## CuNiS2 (space group I-42d)
r2SCAN results
plasma frequency: 1.97 eV
rms Fermi velocity: 1.98 ×10⁵ m/s
resistivity times mean free path: 26.8 ×10⁻¹⁶ Ω m²
lowest plasma frequency: 1.67 eV
highest plasma frequency: 2.10 eV
resistivity times mean free path along best axis: 24.3 ×10⁻¹⁶ Ω m²

## Zn2AgSrF8 (space group I-4)
r2SCAN results
net magnetic moment: 0.08 μB per atom

## Zn3TiZr4 (space group P4/mmm)
r2SCAN results
formation energy: -0.23 eV per atom

## InCuAgF6 (space group C2/c)
r2SCAN results
elastic constant (C46): -3.7 GPa

## AmCa2Na3O6 (space group C2/m)
r2SCAN results
electron density of states mass: 4.7 m_e
effective density of conduction states at 300 K: 2.6e+20 per cm³
distance to the next conduction band of its spin: 0.08 eV
distance to the conduction bottom of the other spin: 1.65 eV
hole mass: 10 m_e
hole density of states mass: 12 m_e

## Sn3Ir4MgLa2 (space group P-4m2)
r2SCAN results
field gradient Vzz (La): 4.81 ×10²¹ V/m²
field gradient's asymmetry (La): 0.86
quadrupole coupling size (La): 23.9 MHz
highest NQR line (La): 4.72 MHz
field gradient Vzz (Mg): 0.20 ×10²¹ V/m²
field gradient's asymmetry (Mg): 0.00

## UPm2Tl2S6 (space group C2/m)
r2SCAN+rVV10 shifted to the HSE06 gap results
remark: 4f levels left out
calculated onset above band gap: 0.17 eV
onset of direct absorption at 10 per μm: 4.26 eV
direct absorption at 589 nm: 0.00 per μm
efficiency of an ideal solar cell 0.5 μm thick by direct absorption: 5.6 %

## ScMnPd2 (space group Fm-3m)
r2SCAN results
colour CIELAB (L*): 65
colour CIELAB (a*): 3
colour CIELAB (b*): -1
colour CIELAB (C*): 3

## RbLiSnAs2 (space group C2/m)
HSE06 results
calculated band gap: 0.61 eV

## RuCoCaAs2 (space group I-4m2)
r2SCAN results
formation energy: -0.63 eV per atom

## ZnNiZrSc (space group F-43m)
r2SCAN results
colour CIELAB (L*): 71
colour CIELAB (a*): -4
colour CIELAB (b*): -4
colour CIELAB (C*): 6

## Ti5Si2Sb2 (space group Cmce)
r2SCAN results
mean Bader basin volume (Ti): 11.3 Å³
mean Bader basin volume (Si): 21.0 Å³
mean Bader basin volume (Sb): 29.5 Å³